Calculated properties

Q: What does r²SCAN+rVV10 give for LaAsSe (C2/m, #12)?
A: The energy to give off solid Se is 1.77 eV per Se atom.

Task: estimate the r2SCAN result for Sc2ZrSnO6 (R3, #146).
Answer: bulk modulus 149 GPa

Task: estimate the r2SCAN result for Ti2RuO6 (Cmmm, #65).
Answer: energy of formation -2.58 eV/atom

Q: What does r²SCAN+rVV10 give for Rb2MgBr4 (I4/mmm, #139)?
A: The bulk modulus is 21 GPa.

Task: estimate the r2SCAN result for the (01-13) surface of Co2Rh3 (P-3m1).
Answer: work function 4.81 eV

Q: What does r2SCAN give for Ruddlesden-Popper SrLa2Al2O7 (I4/mmm, #139)?
A: The net moment is 0.00 μB/atom.

Q: What does r²SCAN+rVV10 give for Hg4SiO4 (C2/c, #15)?
A: The volume is 16.5 Å³/atom.

Task: estimate the r2SCAN result for Mn2SnGe (P21/m, #11) (remark: the magnetic order is undecided).
Answer: largest atomic moment 3.72 μB, magnetisation 1.03 T, size of the spin polarisation at Fermi level 24 % and lead of parallel spins over the best other order 0.0 meV per magnetic atom